First-principles data

1. ZrSn4O10 (P-1): r2SCAN meta-GGA formation enthalpy -2.22 eV per atom
2. cubic ordered Ge₀.₈₇₅Si₀.₁₂₅F₄ (I4̄3m): optB86b-vdW formation enthalpy -2.51 eV per atom
3. orthorhombic barium titanium oxide (Ba₃Ti₂O₇) (Fmm2): HSE06 hybrid DFT formation enthalpy -3.15 eV per atom
4. triclinic Sn₂₄Ge₇O₃₆(CO₄) (P1): r2SCANh formation enthalpy -1.41 eV per atom
5. tetragonal calcium magnesium fluoride (CaMg₂F₆) (P4₂/mnm): r2SCAN meta-GGA formation enthalpy -3.92 eV per atom
6. Pb15Zr16ReO48 (Cm): r2SCAN meta-GGA formation enthalpy -2.65 eV per atom
7. hexagonal strontium nickelate: r2SCAN+U formation enthalpy -1.85 eV per atom
8. Ag16Mg8Ge7SiO32 (I-4): r2SCAN meta-GGA formation enthalpy -1.54 eV per atom
9. monoclinic rubidium gold sulfide (RbAuS₃) (C2/c): r2SCAN+rVV10 formation enthalpy -0.53 eV per atom
10. monoclinic intermetallic V₆Cr₃Mn (P2₁/m), NM calculation: r2SCAN meta-GGA formation enthalpy 0.00 eV per atom
11. tetragonal indium gallium antimonide (In₂GaSb₃) (I4̄m2): r2SCAN+rVV10 formation enthalpy -0.19 eV per atom
12. tetragonal lead tin molybdenum telluride (Pb₄Sn₁₁MoTe₁₆) (I4/mmm): r2SCAN+rVV10 formation enthalpy -0.27 eV per atom
13. CdBe4Te5 (I-4m2): r2SCAN meta-GGA formation enthalpy -0.45 eV per atom
14. triclinic Zr₁₅GeO₃₂ (P1): r2SCAN meta-GGA formation enthalpy -3.60 eV per atom
15. orthorhombic manganese iron silicide (MnFe₁₄Si) (Cmmm): r2SCAN meta-GGA formation enthalpy -0.03 eV per atom
16. hexagonal Ta₁₈Al₆C₁₂O (P6̄2m), NM calculation: r2SCAN meta-GGA formation enthalpy -0.73 eV per atom
17. orthorhombic CdInSbTe (Pmm2): r2SCAN+rVV10 formation enthalpy -0.30 eV per atom
18. monoclinic niobium telluride (Nb₂Te) (C2/m): r2SCAN+D4 formation enthalpy -0.31 eV per atom
19. monoclinic Ga₃AsS₃ (Cm): r2SCAN+rVV10 formation enthalpy -0.68 eV per atom
20. orthorhombic lanthanum palladium germanide (LaPd₂Ge) (Pnma): r2SCAN meta-GGA formation enthalpy -0.91 eV per atom
21. L21 ThAu₂In: r2SCAN meta-GGA formation enthalpy -0.70 eV per atom
22. orthorhombic Ag₂O₃ (disilver trioxide) (Fdd2): HSE06 hybrid DFT formation enthalpy 0.28 eV per atom; vs measured: formation enthalpy = 33.9 kJ/mol (298 K)
23. tetragonal TlInSe2 (I4/mcm): r2SCAN+rVV10 formation enthalpy -0.67 eV per atom
24. tetragonal barium palladium antimonide (BaPd₂Sb₂) (I4/mmm): r2SCAN+rVV10 formation enthalpy -0.86 eV per atom